Compound & System & Functional & Remark & Ru-C distance in the transition state (breaking bond) [Å] & Magnitude of the transition state's imaginary frequency (rigid slab) [cm-1] & Net Bader charge on the adsorbate in the transition state [e] & Zero-point correction to the forward barrier [eV] \\
\hline
reaction Ru(EtCp)(dmpd)* → Ru(dmpd)* + (EtCp)* on Ru(10-15) precovered with 11.8 H per nm² & 1.69 nm² cell, dmpd: 2,4-dimethylpentadienyl & rev-vdW-DF2 & the barrier may be far too high, as the path may not begin at the reactant's lowest pose; DFT didn't follow the whole path & 2.60 & 95 & -0.24 & -0.13 \\